Computed values

Task: estimate the PBE result for ordered Rb0.5K0.5Au3S2 (Cm, no. 8).
Answer: V/N 29.1 Å³ per atom